Compound; Space group; Method; Formation energy [eV/atom]
CsLiOsO4; No. 82; r²SCAN; -1.5